With r2SCAN, we obtain for tetragonal LaRh₄Ge₆ [I-42m] a n(Ge 4s) per atom summed over filled states of 1.4, a centroid of the occupied Ge 4s PDOS (EF = 0) of -9.16 eV, a n(Ge 4p) per atom summed over filled states of 2.5 and a centroid of the occupied Ge 4p PDOS (EF = 0) of -3.72 eV.

With r2SCAN, we obtain for trigonal CaLaPd₂Cu₂ [P-3m1] a n(La 5d) per atom summed over filled states of 2.1, a centroid of the occupied La 5d PDOS (EF = 0) of -2.55 eV, a n(La 4f) per atom summed over filled states of 0.2, a centroid of the occupied La 4f PDOS (EF = 0) of -2.22 eV, a n(Pd 4d) per atom summed over filled states of 9.5 and a centroid of the occupied Pd 4d PDOS (EF = 0) of -3.09 eV.